| Compound | Case | Functional | Remark | Ea,app (from the gas-phase reactant) [eV] |
|---|---|---|---|---|
| Ir(CH2CHCH2)3(a) → Ir(CH2CHCH2)2(CH2CCH2)(a) + H(a) on the Ir(211) surface with a preadsorbed hydrogen density of 5.5 atoms/nm² | 1.82 nm² cell | optB88-vdW//rev-vdW-DF2 | the same calculation in rev-vdW-DF2 missed its lab check on clean surfaces' barriers; any barrier to entering the layer is left out | -2.71 |